Calculated properties

- Ga-substituted 3C-SiC (F-43m) at a doping level of 3.0×10²¹ atoms/cm³ (6.25% of C lattice positions), periodic dopants in charge state q = 0, undoped lattice parameters from r2SCAN, w/o SOC: TASK on r²SCAN geometries (remark: not checked against measurements; its carriers are neither clearly free nor bound; the valence band edge is ill-defined) calculated mean energy of the second-lowest majority-spin impurity band in the gap (above the valence band edge) 1.07 eV, calculated bottom of the second-lowest majority-spin impurity band in the gap (above the valence band edge) 0.66 eV, calculated top of the second-lowest majority-spin impurity band in the gap (above the valence band edge) 1.46 eV, filling of the second-lowest majority-spin impurity band in the gap 79 %, share on Ga of the second-lowest majority-spin impurity band in the gap 31 %, weight of the second-lowest majority-spin in-gap impurity band on the atoms neighboring Ga 24 %
- 4H-SiC (P63mc) with a substitutional In concentration of 1.3×10²¹/cm³ (2.78% of C lattice sites), ordered array of neutral impurities on hexagonal (h) sites, 4 nearest-neighbor Si, pure host's r2SCAN lattice, local symmetry 3m, spin-orbit coupling neglected: r²SCAN (remark: not checked against measurements; another form is close in energy, and other methods may prefer it) calculated mean energy of the second-lowest majority-spin impurity band in the gap (above the valence band edge) 1.40 eV, calculated bottom of the second-lowest majority-spin impurity band in the gap (above the valence band edge) 1.21 eV, calculated top of the second-lowest majority-spin impurity band in the gap (above the valence band edge) 2.06 eV, filling of the second-lowest majority-spin impurity band in the gap 97 %, share on In of the second-lowest majority-spin impurity band in the gap 31 %, weight of the second-lowest majority-spin in-gap impurity band on the atoms neighboring In 25 %